r2SCAN+rVV10 run on amorphous SiO2 with 4.1×10¹⁴ F atoms/cm², ligand transfer F* + Zn(CH3)2 → CH3* + ZnF(CH3), which hands CH3 to a top Si atom (originally bonded to 3 O and 1 F), 1.45 nm^2 surface supercell (remark: one patch of a glass that a learned potential made; the surface is metastable, as it has a lower form) finished: carbon-silicon distance in the transition-state geometry, for the bond that forms = 2.10 Å, zinc-fluorine distance in the transition-state geometry, for the bond that forms = 2.30 Å, interatomic Zn-C distance in the activated complex (bond cleaved by the reaction) = 2.14 Å, interatomic F-Si distance in the activated complex (bond cleaved by the reaction) = 1.67 Å, lower bound on the magnitude of the transition-state imaginary frequency = 94 cm⁻¹